Calculated properties

compound	space group	case	theory	remark	result
pristine rhodium (111) substrate	-	O atom (in Cl2MoO; bonded to Mo, and to Rh of the surface) of reacted MoOCl4 (split into Cl2MoO (on Rh) and 2 × Cl (on Rh)), areal coverage of 1.01 per square nanometer	r²SCAN on r²SCAN+rVV10 geometries	other products may be lower	initial-state Bader charge of O (no core hole) -0.83 e; final-state Bader charge of O, including the core-hole charge -0.61 e; ΔN_Bader of the adsorbate (core-hole state minus ground state, overestimates charge transfer) 0.90
rocksalt MgO	-	Na–N defect pair (Na_Mg–N_O), charge +1, spin 1/2, about Cs symmetry, nucleus: Mg with 5 O at 1.93 to 2.15 Å and 1 N at 1.97 Å, 1.97 Å from the atom with the most spin	DD-PBE0 on HSE06 geometries	this charge is never the stable one; the isotropic part lacks core polarization	A_iso(²⁵Mg) 2.49 MHz; b(²⁵Mg) = (A∥ − a)/2 -0.30 MHz
CH3 adsorbed on Al-terminated γ-TiAl(110) precovered with 4.4 Al(CH3) per nm²	-	simulation cell of 1.37 nm² in the surface plane	rev-vdW-DF2	this method missed its lab check on clean surfaces	adsorbate binding energy (negative = attractive) -2.02 eV; change in E_ads with respect to the pristine surface (positive = less strongly bound) -0.15 eV
interstitial H in amorphous In-Hf-O with an In/Hf atomic ratio of 5/1	-	realization no. 2 of the 155-atom cell, electron chemical potential at the CBM, atomic reference ½H2	DD-PBE0	a learned potential made the glass; not checked against measurements	formation energy of the most favorable site in the +1 charge state -0.64 eV; E_form at the most stable site (q = -1, hydride only for q = -1) 0.70 eV; E_form at the most stable site (OH beside 2 trapped e⁻, q = -1) 0.30 eV
reaction H2* + Cl* -> HCl* + H* on aluminum/cobalt-terminated CoAl(110) precovered with 7.7 Cl/nm²	-	simulation cell of 0.91 nm² in the surface plane	r²SCAN+rVV10//rev-vdW-DF2	not checked against measurements; it may split as it lands; the slab's lower magnetic state isn't used	reaction energy E_rxn, non-interacting separate adsorbates 0.07 eV
Ba/Zr co-doped CaTiO3 perovskite (2 Ba replacing Ca and 2 Zr replacing Ti per 8 f.u.)	-	single SQS, fully relaxed, space group Cc, pseudocubic a ≤ b ≤ c	PBEsol on r²SCAN+rVV10 geometries	not checked against measurements	mean Born dynamical charge of oxygen in the a direction -2.93 e; bb component of the Born effective charge tensor averaged over O sites -2.93 e; avg. O Born effective charge (BEC, cc component) -2.71 e
ferroelectric SrBi2Ta2O9	-	B interstitial, Δμi = 0 for all elements, relative to the elemental phases	DFT-HSE06	a lower state may be missing; not checked against measurements	formation energy ΔEf with the Fermi level at the center of the bandgap -4.34 eV; most stable charge state with the Fermi level at midgap 3 e; formation energy in the +3 charge state with the Fermi level at the valence band maximum -9.97 eV; formation energy in the +1 charge state with the Fermi level at the valence band maximum -2.72 eV
cleavage of the Si–O bond by aqueous OH⁻ in the SiF3-OSi(OH)3 cluster model of SiO2	-	1 further explicit water, etchant at 1 mol/L, associative path	ωB97M-V/C-PCM//B3LYP-D4	this method missed its lab check; with so few waters the separated reactants lie too high, so the etchant seems too reactive	relative Gibbs energy of the pre-reactive complex (25 °C, separated reactants as zero) -52.0 kJ/mol; first transition-state free energy with respect to infinitely separated reactants (silicon–oxygen bond formation and hydrogen transfer, 25 °C) -50.9 kJ/mol; Gibbs free energy of the first intermediate (adduct) relative to the separated reactants at 25 °C -133.2 kJ/mol; Gibbs free energy of TS2 (Si–O bond formation) relative to the separated reactants at 25 °C -100.4 kJ/mol; free energy of intermediate 2 (an adduct) with respect to the isolated reactants at 25 °C -98.6 kJ/mol; Gibbs free energy of TS3 (Si-O bond cleavage and H transfer) relative to the separated reactants at 25 °C -44.2 kJ/mol
β-Si3N4	-	Fe interstitial, charge state 0, 2 unpaired spins, defect concentration 1e20 cm⁻³, isotropic average	r²SCAN + T-matrix and Boltzmann transport	this method missed its lab check; leaves out scattering by the defect's spin or reorientation; may not be converged in the phonon mesh; this method makes the pure crystal's conductivity far too high; rough, as an atom is too loosely held to be harmonic	1/κ_defective − 1/κ_pristine at 300 K 3.2 m K/kW
Zn-doped SiGe (F-43m, 6.25% of Si sites substituted, 1.5×10²¹ cm⁻³)	-	periodically doped ordered alloy, neutral dopants in the -43m-symmetric configuration, cell held at the pristine r2SCAN size and shape	DFT-r2SCAN	not checked against measurements	mean radius R1 of the first coordination shell of Zn 2.417 Å; Zn offset from the regular lattice position 0.00 Å; mean bond distance between the atom to be replaced and its first neighbours in the perfect host crystal 2.402 Å
interstitial H in amorphous In-W-O with an In/W atomic ratio of 5/1	-	realization no. 4 of the 165-atom cell, electron chemical potential at the CBM, atomic reference ½H2	DFT-HSE06	a learned potential made the glass; not checked against measurements	formation energy of the most favorable site in the +1 charge state -1.01 eV; E_form at the most stable site (q = -1, hydride only for q = -1) 0.51 eV
hydroxylated (-111) face of monoclinic-phase HfO2 with singly coordinated OH at 2.3 nm⁻² and bridging OH at 2.3 nm⁻²	-	band of the Hf-O stretch of OH bonded to Hf (mixed with the torsion of OH bonded to Hf; one mode per cell) at the reacting site before the step O-H* + AlMe3 → O-AlMe2* + CH4, lateral cell size 1.3 nm²	DFT-PBEsol	not checked against measurements	IIR per cell (E ⊥ surface) 29 km/mol
beryllium and tin co-doped AlN, rocksalt phase, at 4.17% and 4.17% of the cation sites, respectively	-	relaxed lattice parameters and positions (zero stress), one Al44Be2Sn2N48 SQS, no configurational averaging	HSE06 on r²SCAN+rVV10 geometries	this method missed its lab check	calculated Eg (counting any defect levels) 5.1 eV
the gas-phase ion-pair formation e⁻ + TeCl(OSiMe3) → TeCl⁻ + OSiMe3⁺ (rearranged) + e⁻	-	-	r²SCAN-D4//ωB97X-D3(BJ)	not checked against measurements	thermochemical threshold at 0 K 6.58 eV
monoclinic ZrO2	P21/c	N–Ge defect pair (N_O–Ge_Zr), most stable configuration of each charge state	DFT-r2SCAN	its two charges lie on unlike sites or axes; not checked against measurements	ε(+/-) − Ev 1.42 eV; pressure coefficient of the energy separation from the VBM up to the (+1/-1) level 9 meV/GPa; pressure derivative of the (+1/-1) level depth below the conduction-band minimum -8 meV/GPa
reaction MoCl4(g) + 1/2 H2(g) + NH3(g) → MoN(s) + 4 HCl(g)	-	-	RPBE//rev-vdW-DF2	this method missed its lab check, putting depositions too far uphill	reaction energy without zero-point or thermal corrections 1.05 eV; reaction free energy ΔG(T = 200 °C, pi = 1 bar for each gas) 0.06 eV; reaction free energy ΔG(T = 300 °C, pi = 1 bar for each gas) -0.09 eV; reaction free energy ΔG(T = 400 °C, pi = 1 bar for each gas) -0.24 eV
amorphous In-Zn-O with In:Zn = 5:1	-	In atom (with a share of the trapped electrons; neighbours O at 2.09, 2.22, 2.25, 2.37 and 2.40 Å; nearest metal In at 2.89 Å; 3.95 Å from the defect) at interstitial H (charge -1; as a hydroxyl; nearest metals In at 2.5 Å, In at 2.5 Å, In at 2.6 Å, In at 2.9 Å and In at 2.9 Å)	DFT-r2SCAN	such values missed their lab check, which had only other elements; a learned potential made the glass; the structure isn't a minimum in HSE06; it may ionize in a larger cell; metals trap two of the electrons, and in HSE06 such forms are almost never as stable as charge +1; includes a lasting rearrangement of the glass	¹¹⁵In quadrupole coupling C_Q (eQV_zz/h) -258 MHz; electric field gradient asymmetry parameter 0.73
a-InGaZnO (In:Ga:Zn = 2:1:2)	-	In atom (bonded to 4 O; 3.58 Å from the defect) at an O vacancy with one H 2.2 Å away (charge -1; as H on metal; the missing O was bonded to 2 In and 1 Zn; the metals nearest to the vacant site are Zn at 1.7 Å, In at 2.0 Å, In at 2.4 Å, Zn at 2.9 Å and Ga at 3.5 Å)	DFT-r2SCAN	such values missed their lab check, which had only other elements; a learned potential made the glass; metals trap two of the electrons, and in HSE06 such forms are almost never as stable as charge +1	¹¹⁵In quadrupole coupling C_Q (eQV_zz/h) 320 MHz; electric field gradient asymmetry parameter 0.48
amorphous In-Ga-Zn oxide (In:Ga:Zn = 3:1:1)	-	O atom (bonded to 1 In, 2 Ga and 1 Zn; 3.68 Å from the defect) at an O vacancy with one H 3.6 Å away (charge -1; as H on metal; the missing O was bonded to 2 In and 1 Zn; the metals nearest to the vacant site are In at 1.6 Å, In at 2.1 Å, In at 2.2 Å, Zn at 2.6 Å and Zn at 3.1 Å)	DFT-r2SCAN	not checked against measurements; a learned potential made the glass; it may ionize in a larger cell; metals trap two of the electrons, and in HSE06 such forms are almost never as stable as charge +1; without the cell's charged background, about 0.2 eV higher per unit of positive charge; with the core hole its sign may differ	ΔEB(O 1s, initial state) with respect to the pristine-film O average 0.16 eV; initial-state contribution to the O 1s binding energy shift, referenced to the same atom with no defect present 0.02 eV
conversion of the ring species cyclo[CH(SiI)CHCHCHCH]* to cyclo[CH(Si)CHCHCHCH]* with release of I* onto Si/Ti-terminated Ti5Si3(0001)	-	-	r²SCAN+rVV10//rev-vdW-DF2	the same calculation in rev-vdW-DF2 missed its lab check; run without spin, with rev-vdW-DF2's change with spin added; the program warned about an electronic state; no saddle, as the path falls straight to the products; the top lies below the separated reactants or products	forward barrier on the proposed reaction coordinate, measured from the adsorbed reactant -0.07 eV
subsurface S_i beneath Al/Ru-terminated RuAl(110)	-	1.3 S atoms/nm², lowest-energy site 2.15–4.3 Å below the surface	rev-vdW-DF2	metastable, as a structure with a displaced host atom lies lower	Δz of S from the topmost clean-surface atoms (positive outward) -2.88 Å; shortest S–Al distance 2.11 Å; shortest S–Ru distance 2.21 Å; AIM atomic charge q_S -1.08 e
hexagonal AuSn	P63/mmc	NiAs-type phase, under pure shear stress on (0001) along [1-100]	RPBE	not checked against measurements	engineering shear strain γ at the ideal shear strength 13.1 %
amorphous Ga-Zn-O with Ga:Zn = 5:1	-	O atom (bonded to 4 Ga at 1.85 to 2.13 Å) (the lower in coupling of 2 such), melt-quench model no. 8, without defects	r²SCAN with semicore states	such values missed their lab check; a learned potential made the glass	¹⁷O C_Q -2.97 MHz
α-cristobalite SiO2(101) with 4.9 single silanols per nm²	-	reaction O-GaEt2* + OH → O-GaEt(CH2CH2)* + H2O (hydrogen abstraction by a radical; following O-H* + GaEt3 → O-GaEt2* + C2H6; the grafted Ga is bonded to one O and one OH of the surface), 1.63 nm² cell	r²SCAN+rVV10	-	energy of the slab's highest occupied state with respect to vacuum prior to reaction -6.14 eV; slab LUMO energy relative to vacuum before the reaction step -1.47 eV; energy of the slab's highest occupied state with respect to vacuum after reaction and desorption of any gaseous byproduct -4.21 eV; slab LUMO energy relative to vacuum after the reaction step (any gaseous product removed) -1.82 eV